Formula & Symmetry & System & Method & Remark & Result \\
\hline
Al$_3$Ru$_2$ & I4/mmm, No. 139 & Ta on the Al site, the lowest of the inequivalent sites, rich limits set by the pure elements or spontaneous vacancies, ignoring other compounds & PBEsol on r2SCAN geometries & not checked against measurements & dissolution energy of Ta from bulk Ta (Ru-rich) -1.29 eV; dissolution energy of Ta from bulk Ta (Al-rich) -0.17 eV \\
non-crystalline Ta$_3$N$_5$ & - & one N2 molecule, at one cell's lowest site, centred 2.44 Å from the nearest atom of the undisturbed glass, closest contact N to Ta 2.23 Å & r2SCAN+rVV10 & not checked against measurements; a learned potential made the glass; bonds of the glass change; for the intact gas, which may also react with the glass & incorporation energy relative to the isolated gas species (negative if bound) 1.66 eV; ZPE term in the dissolution energy 0.08 eV \\
AlOs & Pm$\bar{3}$m, No. 221 & Na on the Os site & optB86b-vdW on r2SCAN geometries & not checked against measurements & heat of solution of sodium (references: bulk Na and bulk Os) 2.18 eV \\
extra Mo atom in ordinary-density amorphous SiO$_2$ built by bond switching & - & charge 0, mean over cells' lowest sites & r2SCAN+rVV10 on r2SCAN geometries & not checked against measurements; the glass is a bond-switching model & incorporation energy with respect to bulk Mo 4.71 eV; solution energy relative to an isolated Mo atom -1.27 eV \\
AlTi$_2$N & P6$_3$/mmc, No. 194 & Ga on the Al site & optB86b-vdW on r2SCAN geometries & not checked against measurements & heat of solution of gallium (references: bulk Ga and bulk Al) -0.13 eV \\
MoSi2 & I4/mmm & Sb on Mo's site, rich limits set by the pure elements or spontaneous vacancies, ignoring other compounds & optB86b-vdW on r2SCAN geometries & not checked against measurements; may not be converged with the cell's size & dissolution energy of Sb from bulk Sb (Mo-rich) 6.82 eV; dissolution energy of Sb from bulk Sb (Si-rich) 5.44 eV \\
interstitial Ta in amorphous Si$_2$N$_2$O & - & charge +2, Fermi level at mid-gap, mean over cells' lowest sites & PBEsol on r2SCAN geometries & not checked against measurements; a learned potential made the glass; the guest binds to a flaw of the glass in some cells; this method may prefer other sites & incorporation energy with respect to bulk Ta 3.03 eV; solution energy relative to an isolated Ta atom -5.90 eV \\
Ta$_4$N$_5$ & I4/m, No. 87 & Sn interstitial & optB86b-vdW on r2SCAN geometries & not checked against measurements & E$_{sol}$(Sn) vs. bulk Sn 5.34 eV \\
tantalum disilicide (TaSi$_2$) & P6$_2$22, No. 180 & bound N–vacancy pair, with the vacancy on the Si site,, N next to 1 Si and 2 Ta, including the vacancy's formation, N taken from N2 gas, removed Si referred to the pure element & RPBE on rescaled r2SCAN geometries & not checked against measurements & solution energy E$_{sol}$ excluding zero-point energy 2.79 eV; impurity solution energy after r2SCAN zero-point correction 2.81 eV \\
tantalum monocarbide (TaC) & Fm$\bar{3}$m, No. 225 & Cr interstitial & RPBE on r2SCAN geometries & not checked against measurements & E$_{sol}$(Cr) vs. bulk Cr 6.95 eV \\
platinum dialuminide (PtAl$_2$) & Fm$\bar{3}$m, No. 225 & Cl interstitial, most stable site, Cl takes a site of Pt and pushes that atom out, Cl next to 8 Al, host Pt displaced off the lattice sites, Cl taken from Cl2 gas & PBEsol on rescaled r2SCAN geometries & not checked against measurements; the lowest interstitial has a host atom off its site, which may take a high barrier to reach; in the undisturbed crystal it would dissolve less, bind to vacancies much more strongly and perhaps move faster & solution energy E$_{sol}$ excluding zero-point energy 0.27 eV; impurity solution energy after r2SCAN zero-point correction 0.28 eV \\
ruthenium aluminide (RuAl) & Pm$\bar{3}$m, No. 221 & Zr on the Al site & PBEsol on r2SCAN geometries & not checked against measurements & heat of solution of zirconium (references: bulk Zr and bulk Al) -0.02 eV \\